{"compound": "trigonal BiScV2O8", "space_group": "P-3m1, no. 164", "method": "r2SCAN meta-GGA", "effective hole mass parallel to the ab plane [mₑ]": 4.8, "hole eff. mass (c direction) [mₑ]": 0.73}
{"compound": "orthorhombic Ta6W5Ga", "space_group": "Immm, no. 71", "method": "r2SCAN meta-GGA", "unscreened free-carrier plasma energy ħω_p [eV]": 4.42, "smallest principal value of unscreened ħω_p [eV]": 4.17, "energy of the lowest-lying plasmon [eV]": 23.10, "−Re(ε)/Im(ε) at a wavelength of 633 nm": 0.01, "αs (opaque sample) [%]": 40, "VLT (10 nm film) [%]": 19}
{"compound": "monoclinic CsCeP2S6", "space_group": "P21/c, no. 14", "method": "r2SCAN+rVV10", "bulk modulus B [GPa]": 26}
{"compound": "monoclinic Ag3ThI2Br6", "space_group": "C2/m, no. 12", "method": "r2SCAN+rVV10", "avg. Bader charge (Ag) [e]": 0.51, "avg. Bader charge (Th) [e]": 2.45, "avg. Bader charge (I) [e]": -0.26, "avg. Bader charge (Br) [e]": -0.58}
{"compound": "orthorhombic AgCuRuO4", "space_group": "Imma, no. 74", "method": "r2SCAN meta-GGA", "single-crystal elastic constant C11 [GPa]": 154, "single-crystal elastic constant C12 [GPa]": 74.9, "single-crystal elastic constant C13 [GPa]": 114, "single-crystal elastic constant C22 [GPa]": 272, "single-crystal elastic constant C23 [GPa]": 103, "single-crystal elastic constant C33 [GPa]": 182}
{"compound": "trigonal K2NaRhH6", "space_group": "P-3m1, no. 164", "method": "r2SCAN shifted to the HSE06 gap", "ordinary refractive index at 589 nm": 1.71, "refractive index along the c axis at 589 nm": 1.73}
{"compound": "hexagonal CsScCl3", "space_group": "P63/mmc, no. 194", "method": "r2SCAN+rVV10", "optical reflectivity R at 450 nm [%]": 6, "optical reflectivity R at 550 nm [%]": 6, "optical reflectivity R at 633 nm [%]": 17, "optical reflectivity R at 650 nm [%]": 22}
{"compound": "tetragonal Mn3GeN", "space_group": "I4/mcm, no. 140", "measured": "saturation moment per atom = 0.158 μB (T4 tetragonal, approximate, extrapolated to 0 K and infinite field)", "method": "r2SCAN + SOC", "MAE density [MJ/m³]": 0.39, "magnetic anisotropy energy (MAE) [meV per magnetic atom]": 0.051, "anisotropy field [T]": 1.6, "hardness parameter κ": 1.15, "theoretical (BH)_max [kJ/m³]": 73, "spin magnetization μ₀M [T]": 0.61}
{"compound": "cubic Na6FeBr6Cl2", "space_group": "Fm-3m, no. 225", "method": "HSE06 hybrid DFT", "calculated E_gap [eV]": 3.89}
{"compound": "orthorhombic Ni6RuGa", "space_group": "Fmmm, no. 69", "method": "r2SCAN meta-GGA", "4p orbital population per Ga atom (occupied states)": 2.6, "EF-referenced center of mass of the occupied Ga 4p partial DOS [eV]": -4.35}
{"compound": "monoclinic C4H12CuN2O4", "space_group": "P21/c, no. 14", "method": "r2SCAN+rVV10", "magnetic moment at the Cu site [μ_B]": 0.65}
{"compound": "CaYZn", "space_group": "I4mm", "method": "r2SCAN meta-GGA", "DOS(EF) [per eV per atom]": 0.84}